Calculated properties

Task: estimate the r2SCAN0 result for triclinic Ba₄Pt₃O₉ in P1, #1.
Answer: optical dielectric constant 4.40, lowest zone-center optical phonon frequency 47 cm-1 and highest zone-centre vibrational frequency including the LO shift 688 cm-1

Task: estimate the DD-r2SCANH with spin-orbit coupling result for tetragonal ZnBeTe₂ in I4̄2d, #122.
Answer: calculated electronic band gap 2.74 eV

Q: What does strained cells' stresses (r2SCAN+rVV10) give for orthorhombic zinc germanium dinitride in Pna2₁, #33?
A: The longitudinal (P-wave) modulus fed into AMSET is 327 GPa.

Task: estimate the DFT (r2SCAN) result for monoclinic SrCa(O₂)₂ in C2, #5.
Answer: cell volume per atom 13.8 Å^3/atom

Q: What does r2SCANh give for monoclinic Cd₂Zn₂TeSe₃ in C2, #5?
A: The calculated electronic band gap is 1.82 eV.

Task: estimate the r2SCAN+rVV10 result for monoclinic Ba₅CrN₅ in C2/m, #12.
Answer: shear modulus 18 GPa and E-modulus 47 GPa

Task: estimate the Boltzmann equation in r2SCAN+U result for hexagonal Zn₂Mo₃O₈ in P6₃mc, #186.
Answer: off-diagonal share of the phonon thermal conductivity at 300 K in an r2SCAN+U BTE calculation 3.37 %, κ_L,max/κ_L,min at 300 K from the r²SCAN+U phonon BTE 1.60, smallest principal value of the lattice thermal conductivity tensor at 300 K from the Boltzmann transport equation with r²SCAN+U 7.12 W/(m·K), r2SCAN+U BTE mode-averaged phonon linewidth normalized by frequency at 300 K 1.29 % and average κ_lat (r2SCAN+U, 300 K) 9.90 W/(m·K)

Q: What does hybrid DFT (HSE06) give for monoclinic Cd₂Si₂AsP₃ in C2, #5?
A: The calculated minimum direct energy gap is 1.91 eV.